DFT results

Within RPBE on rescaled rev-vdW-DF2 geometries, the I_W defect 4.6 Å below the W(100) surface (remark: the same calculation in rev-vdW-DF2 missed its lab check on pure metals) is found to have a substitutional formation energy E_f (μ_I from gaseous HI minus 1/2 H2, μ_W from bulk solid W) of 5.91 eV.
Cl in place of one Mo atom 3.0 Å below the Mo(100) surface was studied in BEEF-vdW on rescaled rev-vdW-DF2 geometries (remark: the same calculation in rev-vdW-DF2 missed its lab check on pure metals), where its substitutional formation energy E_f (μ_Cl from gaseous HCl minus 1/2 H2, μ_Mo from bulk solid Mo) equals 3.69 eV and its E_seg (vs. equivalent site 4.6 Å deep, negative when this site is preferred) equals -0.69 eV.
Within BEEF-vdW on rescaled rev-vdW-DF2 geometries, Co/Si-terminated CoSi(100) with one Co atom 0.1 Å below the surface replaced by Ag (remark: the same calculation in rev-vdW-DF2 missed its lab check on pure metals; the clean slab may be magnetic) is found to have a substitution energy of Ag for Co relative to solid Ag and ferromagnetic bulk Co of 0.74 eV.
Ti in place of one W atom 1.2 Å below the Si-terminated tetragonal WSi2(112) surface was studied in rev-vdW-DF2 (remark: this method missed its lab check on pure metals), where its substitution energy of Ti for W relative to bulk Ti and bulk W equals -0.65 eV and its E_seg (vs. equivalent site 5.1 Å deep, negative when this site is preferred) equals -0.29 eV.
Within BEEF-vdW on rescaled rev-vdW-DF2 geometries, N-substituted RuAl(100) (Al-terminated, one Al → N, site depth 2.8 Å) (N shifts off the site during geometry optimization) (remark: the same calculation in rev-vdW-DF2 missed its lab check on pure metals) is found to have a substitution energy E_sub with NH3 gas minus 3/2 H2 as the N reservoir and solid Al as the Al reservoir of 4.52 eV and an E_seg (vs. equivalent site 5.8 Å deep, negative when this site is preferred) of -0.32 eV.
Within BEEF-vdW on rescaled rev-vdW-DF2 geometries, B in place of one Si atom 4.5 Å below the Si-terminated hexagonal MoSi2(10-11) surface (remark: the same calculation in rev-vdW-DF2 missed its lab check on pure metals) is found to have a substitution energy E_sub with BH3 gas minus 3/2 H2 as the B reservoir and solid Si as the Si reservoir of 0.56 eV.
one fluorine atom incorporated on the tantalum sublattice of TaSi2 at 0.8 Å below the silicon-terminated (10-12) face (F shifts off the site during geometry optimization) was studied in RPBE on rescaled rev-vdW-DF2 geometries (remark: the same calculation in rev-vdW-DF2 missed its lab check on pure metals; metastable, as the impurity lies lower away from the site), where its substitutional formation energy E_f (μ_F from gaseous HF minus 1/2 H2, μ_Ta from bulk solid Ta) equals 1.77 eV and its E_seg (vs. equivalent site 4.2 Å deep, negative when this site is preferred) equals -2.84 eV.
Sn on Ta's site in amorphous Cu50Ta50 (mean over sites) was studied in RPBE on r2SCAN geometries (remark: not checked against measurements; a learned potential made the glass; only 2 sites gave a value), where its ΔE_sub, reference: bulk Sn, bulk Ta equals 0.17 eV.
Al/Ir-terminated IrAl(110) with one Al atom 2.2 Å below the surface replaced by H (H sits at the side of the vacancy, whose formation is included) was studied in BEEF-vdW on rescaled rev-vdW-DF2 geometries (remark: the same calculation in rev-vdW-DF2 missed its lab check on pure metals), where its substitution energy (H taken from gaseous ½ H2, Al returned to solid Al) equals 2.97 eV and its E_seg (vs. equivalent site 4.4 Å deep, negative when this site is preferred) equals 0.06 eV.
one sulfur atom incorporated on the molybdenum sublattice of Mo3Si at 1.5 Å below the silicon-terminated (110) face (S shifts off the site during geometry optimization) was studied in BEEF-vdW on rescaled rev-vdW-DF2 geometries (remark: the same calculation in rev-vdW-DF2 missed its lab check on pure metals), where its substitutional formation energy E_f (μ_S from gaseous H2S minus H2, μ_Mo from bulk solid Mo) equals 0.66 eV and its E_seg (vs. equivalent site 4.1 Å deep, negative when this site is preferred) equals -1.24 eV.
Within BEEF-vdW on rescaled rev-vdW-DF2 geometries, Ga in place of one Si atom in the top plane of the Si-terminated NiSi2(111) surface (remark: the same calculation in rev-vdW-DF2 missed its lab check on pure metals) is found to have a substitution energy E_sub with GaH3 gas minus 3/2 H2 as the Ga reservoir and solid Si as the Si reservoir of -1.71 eV and an E_seg (vs. equivalent site 4.6 Å deep, negative when this site is preferred) of -0.15 eV.
Within rev-vdW-DF2, Ga_Pd in the outermost atomic layer of Pd(100) (remark: this method missed its lab check on pure metals) is found to have a substitution energy E_sub with GaH3 gas minus 3/2 H2 as the Ga reservoir and solid Pd as the Pd reservoir of -3.61 eV and an E_seg (vs. equivalent site 3.9 Å deep, negative when this site is preferred) of -0.02 eV.
Within BEEF-vdW on rescaled rev-vdW-DF2 geometries, the As_Cu defect 2.5 Å below the Cu(110) surface (remark: the same calculation in rev-vdW-DF2 missed its lab check on pure metals) is found to have a substitution energy E_sub with AsH3 gas minus 3/2 H2 as the As reservoir and solid Cu as the Cu reservoir of -0.35 eV and an E_seg (vs. equivalent site 3.7 Å deep, negative when this site is preferred) of 0.05 eV.
Hf in place of one Nb atom 2.2 Å below the Nb(110) surface was studied in rev-vdW-DF2 (remark: this method missed its lab check on pure metals), where its substitution energy of Hf for Nb relative to bulk Hf and bulk Nb equals 0.23 eV and its E_seg (vs. equivalent site 4.6 Å deep, negative when this site is preferred) equals 0.01 eV.
the Ru_Ir defect 4.4 Å below the Ir(111) surface was studied in RPBE on rescaled rev-vdW-DF2 geometries (remark: the same calculation in rev-vdW-DF2 missed its lab check on pure metals), where its substitution energy of Ru for Ir relative to bulk Ru and bulk Ir equals -0.17 eV.
Within r2SCAN+rVV10 on rescaled rev-vdW-DF2 geometries, Co(0001) (FM state) with Pt on one Co site 1.9 Å deep (remark: the same calculation in rev-vdW-DF2 missed its lab check on pure metals) is found to have a substitution energy of Pt for Co relative to solid Pt and ferromagnetic bulk Co of -0.05 eV and an E_seg (vs. equivalent site 4.0 Å deep, negative when this site is preferred) of 0.15 eV.